Computed values

* amorphous InGaZnO4 of low density (5.53 g/cm³), O atom (bonded to 3 In at 2.06 to 2.18 Å), defect-free, quenched sample 3: HSE06 on r2SCAN geometries (remark: such values missed their lab check; a learned potential made the glass) C_Q(¹⁷O) 4.39 MHz